DFT results

the product complex of the gas-phase protolysis Ir(hfac)(CO)2 + CH3OH → Ir(CH3O)(CO)2 + Hhfac, singlet; Hhfac: hexafluoroacetylacetone (enol), hfac: hexafluoroacetylacetonate by ωB97X-D3(BJ) => d(H–O) for the bond formed by the reaction 0.98 Å, H-O Mayer bond order (bond formed by the reaction) 0.88
product complex of the gas-phase protolysis Cu(P(CH3)3)(acac) + HI → Cu(P(CH3)3)I + Hacac, singlet; Hacac: acetylacetone (enol), acac: acetylacetonate by ωB97X-D3(BJ) => d(H–O) for the bond formed by the reaction 1.01 Å, H-O Mayer bond order (bond formed by the reaction) 0.85
product complex of the gas-phase protolysis Ir(acac)(CO)2 + PH3 → Ir(PH2)(CO)2 + Hacac, singlet; Hacac: acetylacetone (enol), acac: acetylacetonate by ωB97X-D3(BJ) => d(H–O) for the bond formed by the reaction 0.99 Å, H-O Mayer bond order (bond formed by the reaction) 0.91
reactant complex (RC) for the addition reaction WO2Cl2 + HCOOH → WO(HCOO)(OH)Cl2 in the gas phase, calculated as a singlet by ωB97X-D3(BJ) => H–O separation for the bond that undergoes scission in the reaction 1.00 Å, Mayer bond index of the H-O bond that the reaction cleaves 0.89, d(W–O) for the bond formed by the reaction 2.40 Å, W-O Mayer bond order (bond formed by the reaction) 0.24, d(H–O) for the bond formed by the reaction 1.70 Å, H-O Mayer bond order (bond formed by the reaction) 0.10